{"compound": "Sr₂FeZnO₆ (strontium iron zinc oxide)", "space_group": "Fm3̄m, no. 225", "method": "SOGGA", "net magnetic moment μ [μ_B/atom]": 0.40}
{"compound": "Mn₃Se₄ (manganese selenide)", "space_group": "Fd3̄m, no. 227", "method": "MS2", "net magnetic moment μ [μ_B/atom]": 0.43}